{"formula": "stannous fluoride", "sg": "Fdd2, orthorhombic", "xc": "HSE06+D3", "net moment [μB/atom]": 0.00}
{"formula": "USc2Zr2Pt5", "sg": "Cmcm", "xc": "r2SCAN meta-GGA", "density [g/cm³]": 12.58, "energy above competing phases [meV/atom]": 15, "cohesive energy [eV/atom]": 6.49, "states at Fermi level [per eV per atom]": 0.73}
{"formula": "OsVSi", "sg": "Pnma, orthorhombic", "xc": "r2SCAN meta-GGA", "largest atomic moment [μB]": 1.24, "magnetisation [T]": 0.00, "size of the spin polarisation at Fermi level [%]": 0.0, "lead of parallel spins over the best other order [meV per magnetic atom]": -43.7}
{"formula": "UNa2F8", "sg": "I4/mmm, tetragonal", "xc": "r2SCAN meta-GGA", "volume [Å³/atom]": 14.4}
{"formula": "PdCuBa2O4", "sg": "P21/m, monoclinic", "case": "species: H2O", "xc": "r2SCAN+rVV10", "energy given off on taking up H2O [eV per molecule]": 1.37, "mass that the first step takes up as H2O [%]": 3.5}
{"formula": "lithium tetraselenophosphate", "sg": "I-43m, cubic", "xc": "HSEsol", "calculated least direct gap [eV]": 1.54, "density [g/cm³]": 3.81, "energy above competing phases [meV/atom]": 54}
{"formula": "RbGeTaS5", "sg": "P-1", "xc": "r2SCAN+rVV10", "volume [Å³/atom]": 24.8}
{"formula": "AlCu3TiSc", "sg": "R3m, rhombohedral", "xc": "r2SCAN meta-GGA", "volume [Å³/atom]": 14.8}